First-principles data

conversion of [Cu(H2O)4]⁺ plus C2H3N3 to [Cu(C2H3N3)(H2O)2]⁺ plus 2 H2O in aqueous medium, ligand, in any protonation state: 1,2,3-triazole; ωB97M-V/C-PCM//B3LYP-D4 with no outer waters (remark: the same calculation in ωB97M-V/SMD missed its lab check); log10 of the stability constant at 25 °C: 4.3
gaseous GaS, name: gallium monosulfide; PBE0-D3(BJ)//ωB97X-D3(BJ) (remark: this method's mean absolute error is over its lab check's limit); EA_adiab: 2.65 eV
isolated slab with 6 metal-atom layers built from bulk ferroelectric Pca21 HfO2 in the (010) orientation, polar c axis, 2 O replaced with F (2 F per O) on each face of a 26 Å² surface cell; one-shot HSE06 on r2SCAN+rVV10 orbitals and geometries (remark: not checked against measurements); surface formation energy (mean of both faces, relative to the crystal and free HF and H2O at 0 K): -1.03 J/m2; energy measured from bulk monoclinic (P21/c) and reservoirs of free HF and H2O at 0 K: -209.9 meV per cation; E(parent bulk) − E(monoclinic P21/c bulk): 71.9 meV per cation; E_sub per substitution of 2 F for one O on the pristine slab, using HF and producing H2O (negative when energetically favoured): -2.434 eV; ionization energy shift with respect to the bare film (referenced to the bulk band edge, average of both faces): -0.17 eV
rhombohedral Cu9S5 [#166], crystal structure from r2SCAN; PBEsol + Boltzmann transport with a constant relaxation time (remark: the same calculation in r2SCAN missed its lab check on Hall coefficients for a constant mean free path; so anisotropic that a polycrystal's value can lie far from the mean); weak-field ordinary Hall coefficient at 295 K with the magnetic field along the a axis: 5.44 ×10⁻¹⁰ m³/C; ordinary Hall coefficient R0 in the low-field limit (T = 295 K, H ∥ c, negative for electrons): 10.7 ×10⁻¹⁰ m³/C; low-field ordinary Hall constant at 295 K, averaged over field directions (positive if hole-like): 7.21 ×10⁻¹⁰ m³/C
Pca2₁ HfO2 with 6.25% Ce on the cation sites, epitaxial constraint: polar phase (111), biaxial strain +2%, orientation of lowest energy for this phase, 1 SQS, Hf30Ce2O64; PBEsol (remark: not checked against measurements); minimum pseudocubic lattice parameter: 5.091 angstrom; bpc (apc ≤ bpc ≤ cpc): 5.105 angstrom; pseudocubic long-axis length: 5.293 angstrom
gas-phase dissociative ionization e⁻ + MoCpCl(CO) → MoCpCl⁺ + CO + 2 e⁻; ωB97M-V//ωB97X-D3(BJ) (remark: not checked against measurements); Eth (thermochemical, 0 K): 7.90 eV
the gas-phase dissociative ionization e⁻ + VBr → V⁺ + Br + 2 e⁻; CCSD(T)//ωB97X-D3(BJ) (remark: not checked against measurements; includes a large, rough spin-orbit shift); Eth (thermochemical, 0 K): 10.41 eV
MgNi2Sn [Fm-3m]; HSE06 (remark: not checked against measurements); product of bulk resistivity and electron mean free path, ρ₀λ, for constant mean free path: 8.18 ×10⁻¹⁶ Ω m²
Si–O bond-breaking reaction of the SiO2 model cluster SiF3-OSiH3 with HF and HCl in water, 3 extra explicit H2O, [preassociated etchant] = 1 M, associative alternative to the lowest-energy path found; ωB97M-V/SMD//B3LYP-D4 (remark: this method missed its lab check); Gibbs free energy barrier at 25 °C (largest rise from the reactants or any preceding minimum): 46.5 kJ/mol
gas-phase dissociative ionization e⁻ + SiH3CH2SiH2Me → SiH3CH2SiH2 + CH3⁺ + 2 e⁻, parent molecule: 1,3-disilabutane; r2SCAN-D4//ωB97X-D3(BJ) (remark: not checked against measurements); Eth (thermochemical, 0 K): 13.63 eV
GaN:Si (P6₃mc) with [Si] = 9.2×10²⁰ cm⁻³ (2.08% of Ga sites), periodic neutral impurities, r2SCAN lattice of the undoped host, spin-orbit coupling neglected; TASK on r2SCAN geometries (remark: the same calculation in HSE06 missed its lab check); calculated ΔEg (undoped host, same electron density, jellium background): -0.034 eV; blue shift of the absorption edge of the undoped host at the same electron concentration in jellium: 1.285 eV; optical mass m_opt with the donors replaced by host atoms and jellium at the same free-electron count: 0.405 m₀; Drude plasma frequency of the pristine host with the same electron concentration and a uniform compensating background: 1.76 eV
hexagonal close-packed Na, crystal structure from r2SCAN; r2SCAN + Boltzmann transport with a constant relaxation time (remark: this method missed its lab check on Hall coefficients for a constant mean free path); weak-field ordinary Hall coefficient at 295 K with the magnetic field along the a axis: -2.35 ×10⁻¹⁰ m³/C; ordinary Hall coefficient R0 in the low-field limit (T = 295 K, H ∥ c, negative for electrons): -2.36 ×10⁻¹⁰ m³/C; low-field ordinary Hall constant at 295 K, averaged over field directions (positive if hole-like): -2.35 ×10⁻¹⁰ m³/C
reaction Ti(N(CH3)2)* → Ti(CH3NCH2)* + H* on Si-terminated TiSi(210) (axes b < c < a); rev-vdW-DF2 (remark: the barrier may be too low, as DFT didn't follow the whole path); transition-state C–H bond length for the bond being broken: 1.53 angstrom; imaginary frequency of the transition state (magnitude, rigid slab): 1053 cm-1; net atomic Bader charges summed over the adsorbate in the transition state: 0.26 e; ΔZPE‡ (forward): -0.15 eV
a-SiO2 slab with 4.1 surface OH per nm², tetrakis(dimethylamido)hafnium adsorbed on a full inhibitor layer of methanesulfonic acid (bound by MeSO3H + OH* → CH3SO3* + H2O; 3.4 per nm²), less one molecule per cell,, in-plane cell area 1.45 nm², pressure of the gas 10 Pa; transition-state theory on ωB97M-V//r2SCAN+rVV10 (remark: not checked against measurements; one patch of a glass that a learned potential made; the slab has a lower form; with estimated vibrations); log₁₀ of the equilibrium fractional surface coverage of the undissociated molecule at 250 °C, reactions excluded: -11.0
CH3C* → CH2C* + H* on Co/Si-terminated CoSi(100); rev-vdW-DF2; transition-state C–H bond length for the bond being broken: 1.68 angstrom; imaginary frequency of the transition state (magnitude, rigid slab): 660 cm-1; net atomic Bader charges summed over the adsorbate in the transition state: -1.54 e; ΔZPE‡ (forward): -0.11 eV
orthorhombic RhTaTe4 [#31], crystal structure from r²SCAN, cell edges a, b, c in order of increasing length; LAK (remark: without dispersion, so weakly bound layers or chains may lie too far apart; its Fermi surface is small, so slight doping could change this greatly); Sharvin conductance per unit area through the (111) plane: 0.0519 ×10¹⁵ S/m²
rutile TiO2 with 1 Ba for Ti and 2 F for O in 16 formula units, lowest arrangement found, stress-free, space group P1, the ideal rutile cell's axes a ≤ b; LDA (remark: the same calculation in PBEsol on the r2SCAN+rVV10 structure missed its lab check; the rutile cell is partly reconstructed; the rutile cell can't hold a distortion that may lower it); high-frequency dielectric constant along a: 6.60; ε∞ along b: 6.57; ε∞ along c: 7.61
amorphous InGaZnO4 quenched at 3 K/ps, O atom (bonded to 1 In, 1 Ga and 1 Zn at 1.81 to 2.09 Å), defect-free, melt-quenched sample 5; LAK on r2SCAN geometries (remark: such values missed their lab check; a learned potential made the glass); ¹⁷O C_Q: 4.66 MHz
a-In2O3, O atom (bonded to 4 In; 2.78 Å from the defect) at an O vacancy (charge +2; the missing O was bonded to 4 In; nearest metals In at 2.2 Å, In at 2.5 Å, In at 2.9 Å, In at 3.0 Å and In at 3.6 Å); LAK on r2SCAN geometries (remark: such values missed their lab check; a learned potential made the glass; the sign means little, as η is near 1); ¹⁷O C_Q: 2.50 MHz
a-Ga2O3, H atom (neighbours Ga at 1.60 Å (which has 4 O), Ga at 2.14 Å (5 O), Ga at 2.19 Å (4 O); nearest O at 2.54 and 2.56 Å; H at 2.15 Å) at an O vacancy holding two H (charge 0; as two H on metals; the missing O was bonded to 3 Ga; nearest metals Ga at 1.7 Å, Ga at 1.9 Å, Ga at 2.1 Å, Ga at 2.9 Å and Ga at 3.2 Å); r²SCAN (remark: such values missed their lab check, which had only other elements; a learned potential made the glass); C_Q(²H): 0.070 MHz; asymmetry parameter η of the electric field gradient tensor: 0.20
layered hexagonal (held flat) Al0.67Sc0.33N with Y on 8.33% of the cation sites, clamped to the wurtzite phase's (0001) plane at +2% biaxial strain, one quasi-random Al28Sc16Y4N48 cell; r2SCAN+rVV10; ECN(N): 4.0; mean bond length around N: 1.988 angstrom
θ-CuAl2 (-5 -3 4)/(-3 2 1) asymmetric 31° grain boundary doped with interstitial oxygen, site no. 2 of 88 in order of increasing energy from a machine-learning potential, 0.91 solutes per nm²; PBEsol (remark: not checked against measurements); E(segregated) − E(most stable site in bulk CuAl2): -0.04 eV
gas-phase reaction AlH(CH3)2 → Al(CH2)(CH3) + H2; r2SCAN-D4//PBE0-D3(BJ) (remark: not checked against measurements); ΔH_298K of reaction: 269.8 kJ/mol
second intermediate in the aqueous cleavage of the Si-N bond of Si(NH2)2F-NHSiH3 (a cluster model of silicon nitride) by H3PO4 with H3O⁺, 3 further explicit waters, etchant at 1 mol/L, its parts already together, associative path; at this point: adduct; ωB97M-V/SMD//B3LYP-D4; Wiberg bond index (WBI) for the Si-N bond to the departing group: 0.83; intrinsic atomic orbital partial charge on the central silicon atom: 1.85 e; IAO charge on the leaving N: -1.19 e; Wiberg bond order (WBO) of the new silicon–oxygen bond: 0.62